We ran detailed balance with unit sticking on r2SCAN+rVV10//rev-vdW-DF2 on SiCl3CH3/Mo5Si3(110) (Si-terminated) (remark: the same calculation in rev-vdW-DF2 missed its lab check on binding energies) and found that its common logarithm of the desorption rate coefficient k_des in s⁻¹ at 200 °C is 11.9, its common logarithm of the desorption rate coefficient k_des in s⁻¹ at 300 °C is 12.6 and its common logarithm of the desorption rate coefficient k_des in s⁻¹ at 400 °C is 13.0.
When an O atom (bonded to 1 In and 2 Ga; 3.69 Å from the defect) at an O vacancy holding one H (charge +1; as H on metal; the missing O was bonded to 3 Ga; nearest metals Ga at 1.8 Å, Ga at 2.2 Å, Ga at 2.3 Å, Ga at 2.8 Å and Ga at 3.4 Å) in amorphous In-Ga-O with In:Ga = 1:5 is calculated with HSE06 on r2SCAN geometries (remark: such values missed their lab check; a learned potential made the glass), the C_Q(¹⁷O) is 4.89 MHz.
We ran ωB97X-D3(BJ) on the transition structure for formation of HfH(CH3O)3 and CH3OSiH2SiH3 via gas-phase ligand exchange of Hf(CH3O)4 with Si2H6 (singlet pathway) and found that its Hf-O distance (breaking bond) is 2.13 Å, its Mayer bond order of the breaking Hf–O bond is 0.48, its Si-H distance (breaking bond) is 1.63 Å, its Mayer bond order of the breaking Si–H bond is 0.60, its length of the forming Hf–H bond is 2.05 Å and its Mayer bond order (MBO) of the Hf–H bond being formed is 0.32.
We ran HSE06 on r2SCAN geometries on an O atom (bonded to 1 In, 1 Ga and 2 Zn at 1.91 to 2.15 Å) in amorphous InGaZnO4 of low density (5.53 g/cm³) (defect-free, quenched sample 5) (remark: such values missed their lab check; a learned potential made the glass) and found that its C_Q(¹⁷O) is 2.08 MHz.
When MoF2* dissociation to MoF* + F* at the (321) surface of molybdenum is calculated with optB88-vdW//rev-vdW-DF2 (remark: the same calculation in rev-vdW-DF2 missed its lab check), the E_a from the adsorbed reactant is 0.03 eV.
When AlH(CH3)2F(ads) + TiF3(ads) → Ti(CH3)F3(ads) + AlH(CH3)F(ads) on Al-terminated γ-TiAl(110) is calculated with harmonic transition-state theory on r2SCAN+rVV10//rev-vdW-DF2 (remark: the same calculation in rev-vdW-DF2 missed its lab check on barriers; the barrier may be too low, as DFT didn't follow the whole path; the slab's lower magnetic state isn't used), the log10 k_b (s⁻¹ per site, unit coverages) at 300 °C is 2.0.
When 3C-SiC (F-43m) with P on 0.926% of the Si sites (4.5×10²⁰ cm⁻³) (periodic array of neutral dopants, at the undoped r2SCAN lattice, no spin-orbit coupling) is calculated with r2SCAN (remark: the same calculation in HSE06 missed its lab check), the theoretical electron-induced band gap change in the pristine host (jellium model, equal carrier density) is -0.004 eV, the m*_opt (undoped host + jellium, same electron concentration) is 0.326 m_e and the unscreened plasma frequency of the undoped host with the same number of electrons in a jellium background is 1.38 eV.
When a Hf dopant on a Ge site (Hf_Ge) in orthorhombic germanium monoselenide is calculated with r2SCAN+rVV10 with HSE06 band edges (remark: a further charge may be stable), the most positive stable charge is 2 e and the lowest stable charge state is 0.00 e.